Within r2SCAN with HSE06 band edges, the interface between Yb and ZnTe (110) (remark: this method failed a lab check: a barrier's change between two contacts on one III–V crystal; this method failed a lab check: a barrier's change between two nitrides or other such compounds on Si or Ge) is found to have an electron barrier of 0.431 eV and a hole barrier of 1.53 eV. Within r2SCAN+rVV10, a Na (110)/TaN (001) (rock salt structure) stack is found to have a work of separation of 0.870 J/m², a work of adhesion (at most twice the metal's surface energy) of 0.526 J/m², a contact angle of 0 degrees and a spacing of 2.36 Å. Within r2SCAN+rVV10 with HSE06 band edges, the cubic MgAl2O4 (110)/α-CaF2 (110) interface is found to have a valence offset (film less substrate) of 1.72 eV and a conduction offset (film less substrate) of -0.506 eV. the orthorhombic Sb2Se3 (101)/cubic BaSnO3 (100) interface, fit 2 was studied in r2SCAN+rVV10 with HSE06 band edges, where its valence offset (film less substrate) equals 2.04 eV and its conduction offset (film less substrate) equals 0.798 eV. Within r2SCAN+rVV10, the body-centered cubic Na (111)/cuprite Cu2O (111) interface is found to have a shortest distance across of 2.31 Å and an interface dipole of -1.51 eV. Within r2SCAN+rVV10, a Pb (111)/HfN (001) (rock salt structure) stack is found to have a work of separation of 1.51 J/m², a work of adhesion (at most twice the metal's surface energy) of 0.931 J/m², a contact angle of 0 degrees and a spacing of 2.96 Å. Pm-3m HoHg(110) on R-3c IrF3(01-12) was studied in r2SCAN+rVV10 with HSE06 band edges (remark: this method failed a lab check: a barrier's change between two metals on one substrate; 4f levels left out), where its electron barrier equals 1.92 eV and its hole barrier equals 1.31 eV. Within r2SCAN+rVV10, Fm-3m KCl(100) on P4/mmm K2PdCl4(001) is found to have a work of separation of 0.211 J/m², a shortest distance across of 3.02 Å and an interface dipole of 1.23 eV. the cubic TiC (100)/hexagonal Ru (10-10) interface, fit 2 was studied in r2SCAN+rVV10, where its work of separation equals 3.91 J/m², its shortest distance across equals 2.12 Å and its contact potential equals -0.252 eV. Within r2SCAN+rVV10, the fcc Cu (111)/cubic Mg2Sn (111) interface (remark: this method failed a lab check: work of separation) is found to have a work of separation of 1.59 J/m². Within r2SCAN+rVV10 with HSE06 band edges, the tetragonal AlInP2 (100) [zincblende (110)]/hexagonal K3As (0001) interface is found to have a valence offset (film less substrate) of -1.04 eV and a conduction offset (film less substrate) of 0.420 eV. the cubic TiPtSn (110)/cubic BP (110) interface was studied in r2SCAN+rVV10 with HSE06 band edges, where its valence offset (film less substrate) equals 0.113 eV and its conduction offset (film less substrate) equals -0.631 eV.